DFT results

With a collision-limit estimate on ωB97M(2)//PBE0-D3(BJ), we obtain for the gas-phase reaction GaI3 → GaI2 + I (remark: not checked against measurements) a log10 of an upper bound on the high-pressure rate constant in s⁻¹ at 200 °C of -12.8, a log10 of an upper bound on the high-pressure rate constant in s⁻¹ at 300 °C of -7.6 and a log10 of an upper bound on the high-pressure rate constant in s⁻¹ at 400 °C of -3.9.
With a collision-limit estimate on ωB97M(2)//PBE0-D3(BJ), we obtain for the gas-phase reaction GaCl3(thf) → GaCl3 + THF (thf: tetrahydrofuran) (remark: not checked against measurements) a log10 of an upper bound on the high-pressure rate constant in s⁻¹ at 200 °C of 5.0, a log10 of an upper bound on the high-pressure rate constant in s⁻¹ at 300 °C of 7.3 and a log10 of an upper bound on the high-pressure rate constant in s⁻¹ at 400 °C of 8.9.